| Compound | Case | Functional | Remark | Result |
|---|---|---|---|---|
| charge-compensated Y/Ti co-doped polar orthorhombic HfO2 (Pca2_1) with Y on 6.25% and Ti on 3.12% of cation sites and vacancies on 1.56% of O sites | zero external stress, single Hf29Y2TiO63 SQS cell, concerted ferroelectric switching by O migration across the cation layers via Pbcm | PBEsol | not checked against measurements | switching barrier 154.4 meV per formula unit; energy of the reversed state relative to the start, with the dopants left in place 5.4 meV per formula unit; spontaneous polarization (half the charge switched along c) 67.9 μC/cm² |
| o-ZrO2 (Pca2₁, polar) | (111) thin film, 0% biaxial misfit strain, collective polarization reversal passing through the tetragonal structure | PBEsol | not checked against measurements | switching barrier 42.0 meV per formula unit; spontaneous polarization (half the charge switched along c) 54.5 μC/cm² |